Computed values

Crystal, Space group, Functional, Result
W2Ru2Cu3Ni, Fmmm, HSE06, computed energy band gap 0.00 eV
rhombohedral lithium azide, #166, rSCAN, effective mass of electrons 1.67 m_e
rhombohedral PbBi₂HfO₆, #146, SCAN, average volume per atom 15.4 Å³ per atom
tetragonal Sc₅As₄S, #139, HSE06, E_form -1.71 eV atom⁻¹